When NbWSSe3 (P3m1) (at 8 GPa) is calculated with optPBE-vdW (remark: without LO-TO splitting), the top optical phonon is 403 cm⁻¹.